First-principles data

| Crystal | Case | Method | Ionization energy of occupied level 7, counted from the highest, degenerate levels grouped [eV] | Ionization energy of occupied level 8, counted from the highest, degenerate levels grouped [eV] | Ionization energy of occupied level 9, counted from the highest, degenerate levels grouped [eV] | Ionization energy of occupied level 10, counted from the highest, degenerate levels grouped [eV] | Ionization energy of occupied level 11, counted from the highest, degenerate levels grouped [eV] | Ionization energy of occupied level 12, counted from the highest, degenerate levels grouped [eV] |
|---|---|---|---|---|---|---|---|---|
| gaseous 4-FC6H4NH2 | name: 4-fluoroaniline | G0W0@ωB97X-D3(BJ)//ωB97X-D3(BJ) | 13.9 | 14.8 | 15.3 | 15.9 | 16.0 | 17.3 |